Computed values

crystal & space group & case & method & result \\
\hline
TaZn$_{3}$ & P6$_{3}$/mmc & (10$\bar{1}$1) surface plane, 9.4-Å-thick slab & HISS & density of states within about 0.2 eV of the Fermi level 0.447 states/eV per atom \\
Fe$_{4}$Pt$_{3}$Pd$_{2}$ & C2/m & (001) surface plane, 15.3-Å-thick slab & PBEsol & work function 4.95 eV \\
Li2CuSn2 & I41/amd & (101) surface, 8.6 Å film & HSE06 & work function 3.68 eV \\
Cu$_{3}$VS$_{4}$ & I$\bar{4}$2m & neutral Cu vacancy (site 1 of 2), 32-atom simulation cell & PBEsol & mean outward shift of the defect site's first shell of neighbours -0.042 Å; largest shift of a host atom 0.066 Å \\
Fe$_{4}$Ir & - & slab model of the (110) surface, parent-cubic {310} orientation, thickness of about 9 Å, with replacement of the outermost iron by molybdenum & r²SCAN & calculated band gap 0.00 eV \\
Sc4Ru2GaSn & R-3m & Al substituting for Ga, 1 in 4 & r²SCAN & substitution energy 0.28 eV \\
chalcopyrite AgAlSe$_{2}$ & I$\bar{4}$2d & Ni dopant on an Ag site, substitution level 1/8 & WC & net spin moment of the cell 1 μB; largest spin moment on one atom 0.813 μB \\
Ag3Al4 & R-3m & (10-11) surface, 7.6 Å film & r²SCAN & surface energy 0.97 J/m² \\